Simulation summary

* a shorted capacitor of polar (Pca21) Hf0.5Zr0.5O2 (111) between Rh(111) electrodes, 6 cation planes thick, ordered alloy, fcc Rh strained to fit the film, abrupt single-domain model, polarization counted from cubic fluorite, polarized from bottom to top, with one O vacancy just above cation plane 4 from the bottom (by its place in the cubic fluorite), on a site that is fourfold in the bulk, one per 45 Å², neutral cell: r2SCAN+rVV10 (remark: not checked against measurements) minimum vacancy–zirconium separation after structural relaxation 2.15 Å, minimum vacancy–oxygen separation after structural relaxation 2.41 Å, minimum vacancy–hafnium separation after structural relaxation 2.24 Å